1. Ni9ZnO10 in P-1, temperature: 600 K: r2SCAN+U frequency at which the normalised accumulated lattice thermal conductivity reaches 50% 84 1/cm, frequency at which the normalised accumulated lattice thermal conductivity reaches 90% 254 1/cm
2. Bi2GeO5 in Cm: r2SCAN C44 8.9 GPa, C55 25.1 GPa, C66 42.3 GPa, C15 -21.8 GPa, C25 -2.4 GPa, C35 -20.6 GPa
3. double perovskite ReBa2NaO6, p-type conduction: HSE06+SOC highest power factor normalised by the relaxation time at 300 K 35 ×10¹⁰ W/(m K² s), highest power factor normalised by the relaxation time at 600 K 53 ×10¹⁰ W/(m K² s), highest power factor normalised by the relaxation time at 900 K 56 ×10¹⁰ W/(m K² s)
4. CsFePO4·6H2O in Imm2: HSE06 electronic part of the relative permittivity (ε_el) 2.27, index of refraction (n) 1.51, optical anisotropy Δn 0.003, reflectance in the transparent region below the gap 0.041, α_el 18.0 Å³ per formula unit
5. PdNi3TiZr2As4 in Pm: HSE06+SOC intrinsic carrier density at 300 K 1.9e+20 per cm³, intrinsic carrier density at 600 K 2.5e+20 per cm³, intrinsic carrier density at 900 K 3.8e+20 per cm³
6. ScBi3O6 in R-3, electron carriers: HSE06+SOC S at carrier concentration 1e+18 cm⁻³ and T = 300 K -586 uV/K, S at carrier concentration 1e+19 cm⁻³ and T = 300 K -388 uV/K, S at carrier concentration 1e+20 cm⁻³ and T = 300 K -197 uV/K, S at carrier concentration 1e+21 cm⁻³ and T = 300 K -64 uV/K
7. SnNi2Pr2 in Immm: r2SCAN SC gap with 4f magnetism ignored 0.080 meV, London penetration depth in the absence of 4f moments 75 nm, SC coherence length (4f electrons treated as nonmagnetic) 680 nm, electronic specific heat coefficient γ including electron-phonon enhancement 10 mJ/(K² mol of formula units), density of states at the Fermi level for both spins 0.57 per eV per atom, plasma energy ħω_p 3.2 eV
8. Ge3N4 in I-43d: r2SCAN (remark: signs depend on the cell's orientation) ionic part of the EO coefficient r41 -0.06 pm/V